First-principles data

Crystal  Space group  Case  Functional  Energy of atomic ordering from a machine-learning force field (MLFF) [meV atom⁻¹]
InHgPd3Mg  P3m1, No. 156  pair: Hg In  a learned potential, in random cells that it relaxed and DFT didn't  2
MnHgCs2Cl6  Fm-3m, No. 225  pair: Hg Mn  a learned potential, in random cells that it relaxed and DFT didn't  -6
PdNi  R-3m, No. 166  pair: Ni Pd  a learned potential, in random cells that it relaxed and DFT didn't  -19